{"formula": "tetragonal (P42/nmc) HfO2 with Y on 12.5% of the cation sites and compensating vacancies on 3.12% of the O sites, with the dopants filling adjacent cation planes in turn, normal to the polar phase's a axis", "case": "Hf28Y4O62 cell at its equilibrium lattice parameters", "xc": "r2SCAN+rVV10", "remark": "the tetragonal cell is distorted, and is tetragonal only on average", "density [g/cc]": 9.839, "effective IR-active phonon frequency [cm⁻¹]": 241}
{"formula": "niobium mononitride", "sg": "P-6m2", "case": "vacancy-mediated migration of Si, substituting for N, as a complex with a vacant N site", "xc": "PBEsol on r2SCAN geometries", "remark": "the same calculation in r2SCAN missed its lab check", "extrinsic diffusion activation energy (fixed vacancy concentration) [eV]": 2.99}
{"formula": "wurtzite AlN with Be on 4.17% of the cation sites and Sn on 4.17% of the cation sites", "case": "stress-free, one quasi-random Al44Be2Sn2N48 cell, single domain", "xc": "HSE06 hybrid DFT", "remark": "not checked against measurements", "elastic stiffness C11 [GPa]": 395, "elastic stiffness C12 [GPa]": 137, "elastic stiffness C13 [GPa]": 108, "elastic stiffness C33 [GPa]": 373, "elastic stiffness C44 [GPa]": 119}
{"formula": "BCl3 on Si(111) whose top Si atoms each carry one H", "case": "not dissociated, surface concentration 0.87E14 cm-2", "xc": "r2SCAN+rVV10", "net Bader charge of the adsorbate [e]": -0.01, "vacuum energy level shift on adsorption [eV]": -0.04}
{"formula": "Ge-doped polar orthorhombic (Pca2_1) ZrO2 with Ge on 6.25% of the cation sites and uncompensated vacancies on 3.12% of the O sites", "case": "cell and ions relaxed to zero stress, single Zr30Ge2O62 SQS cell", "xc": "HSE06 on r2SCAN+rVV10 geometries", "remark": "not checked against measurements", "calculated E_gap (counting any defect levels) [eV]": 3.6}
{"formula": "gaseous Rh(O)H⁺", "case": "quartet, cation of: hydridooxorhodium", "xc": "ωB97X-D3(BJ)", "zero-point energy correction [eV]": 0.238}
{"formula": "aqueous cleavage of the Si-N bond of SiF3-NHSiH3 (a cluster model of silicon nitride) by acetic acid", "case": "explicit solvation by 3 further H2O, 1 mol dm⁻³ etchant, by an associative mechanism", "xc": "ωB97M-V/SMD//B3LYP-D4", "remark": "this method missed its lab check; in ωB97M-V/SMD it lies below a neighboring minimum, so is no barrier from that side", "Gibbs energy ΔG of transition state 2 (transfer of hydrogen) relative to the infinitely separated reactants at 25 °C [kJ/mol]": 13.0, "Gibbs free energy of TS3 (H transfer) relative to the separated reactants at 25 °C [kJ/mol]": 17.3}
{"formula": "aqueous [Sn(C6H5N3)(OH)(H2O)2]⁺", "case": "distorted seesaw, singlet, ligand bound by 1 ring N, protonated at ring N; ligand, in any protonation state: benzotriazole", "xc": "ωB97M-V/SMD//B3LYP-D4 with no outer waters", "Wiberg bond order between tin and the coordinated ring nitrogen": 0.32, "tin–hydroxo Wiberg bond order (WBO)": 0.68, "smallest WBI between Sn and a coordinated water molecule": 0.21, "maximum Sn–OH₂ Wiberg bond index": 0.26}
{"formula": "(0001) surface of β-Si3N4 bearing 6.0 NH2 and 6.0 NH per square nanometer", "case": "band of the rock of NH2 bonded to Si (2 modes per cell) at the reacting site before the step N-H* + Si(nPr)Cl3 → N-Si(nPr)Cl2* + HCl, simulation cell of 1.5 nm²", "xc": "DFT (PBEsol)", "remark": "not checked against measurements; less sure, as it couples to atoms that were held; rough, from few k-points", "in-plane IR intensity per cell (x + y) [km/mol]": 140}
{"formula": "aqueous Si(OH)2F-OSi(OH)3 + H3PO4 + H3O⁺ reaction (Si–O cleavage, SiO2 cluster model)", "case": "3 extra explicit H2O, [preassociated etchant] = 1 M, associative mechanism", "xc": "ωB97M-V/C-PCM//B3LYP-D4", "remark": "this method missed its lab check", "relative Gibbs energy of the pre-reactive complex (25 °C, separated reactants as zero) [kJ/mol]": 5.6, "ΔG‡(TS1) vs. separated reactants (Si–O formation, 25 °C) [kJ/mol]": 46.4, "Gibbs free energy of the first intermediate (adduct) relative to the separated reactants at 25 °C [kJ/mol]": 39.7, "Gibbs energy ΔG of transition state 2 (transfer of hydrogen) relative to the infinitely separated reactants at 25 °C [kJ/mol]": 62.4, "G(INT2, adduct) − G(separated reactants) at 25 °C [kJ/mol]": 49.3, "TS3 free energy vs. free reactants (Si-O bond rupture, 25 °C) [kJ/mol]": 50.3}
{"formula": "isolated neutral Ar–Y diatomic system", "case": "lowest electronic state found, classical scattering, repulsive part of the potential, Ar projectile on a stationary Y target, lab-frame energy", "xc": "scalar-relativistic r2SCAN", "remark": "not checked against measurements", "nuclear stopping cross-section ε_n at an incident energy of 145 eV [eV Å²]": 272, "nuclear stopping cross-section ε_n at an incident energy of 435 eV [eV Å²]": 472, "nuclear stopping cross-section ε_n at an incident energy of 1449 eV [eV Å²]": 759, "nuclear stopping cross-section ε_n at an incident energy of 4348 eV [eV Å²]": 1090}
{"formula": "monoclinic zirconium dioxide", "sg": "P21/c", "case": "Mo substitutional on Zr, total magnetic moment 1 μB for q = +1 and 2 μB for q = 0", "xc": "HSE06 hybrid DFT", "ΔQ (+1/0) [amu^½ Å]": 1.76, "largest shift in atomic position between the relaxed +1 and 0 charge states [angstrom]": 0.12}
{"formula": "indium gallium zinc oxide", "sg": "R3m", "case": "P substitutional on Ga, ordered model, q = +2, n_def = 1×10²⁰ cm⁻³, without phonon-carrier scattering", "xc": "PBEsol (partly with r2SCAN force constants) + T-matrix and Boltzmann transport", "remark": "the same calculation in r2SCAN missed its lab check on dopants that give free carriers; the real, disordered material conducts heat much less well", "avg. phonon-defect scattering rate (ΔM only, f = 0.5 THz) [ns⁻¹]": 0.0019, "avg. phonon-defect scattering rate (ΔM only, f = 1 THz) [ns⁻¹]": 0.028, "avg. phonon-defect scattering rate (ΔM only, f = 1.5 THz) [ns⁻¹]": 0.14, "avg. phonon-defect scattering rate (ΔM only, f = 2 THz) [ns⁻¹]": 0.40, "avg. phonon-defect scattering rate (ΔM only, f = 3 THz) [ns⁻¹]": 0.91, "avg. phonon-defect scattering rate (ΔM only, f = 4 THz) [ns⁻¹]": 3.7}
{"formula": "rs-ZnO with 4.17 cation% Ca", "case": "cell and ions relaxed to zero stress, single Zn46Ca2O48 SQS cell", "xc": "r2SCAN meta-GGA", "remark": "the same calculation in r2SCAN+rVV10 missed its lab check", "energy above the wurtzite phase [meV per formula unit]": 185.4}
{"formula": "hydroxylated m-HfO2(001) surface at a bridging OH coverage of 7.6 nm⁻²", "case": "band of the O-H stretch of hydrogen-bonded OH bonded to two Hf (the higher in wavenumber of 2 such; one mode per cell) at the reacting site after the step O-H* + SiMe3(NMe2) → O-SiMe3* + HNMe2, simulation cell of 1.1 nm²", "xc": "DFT (PBEsol)", "remark": "not checked against measurements; the product may have lower forms", "integrated IR absorption intensity per cell, polarised along the surface normal [km/mol]": 1.2}
{"formula": "LaPt2B", "sg": "P6222", "case": "r2SCAN structure", "xc": "HSE06 hybrid DFT", "G/A (ballistic) across (0001) [×10¹⁵ S/m²]": 0.259, "G/A (ballistic) across (10-10) [×10¹⁵ S/m²]": 0.210, "G/A (ballistic) across (11-20) [×10¹⁵ S/m²]": 0.213, "G/A (ballistic) across (10-11) [×10¹⁵ S/m²]": 0.233}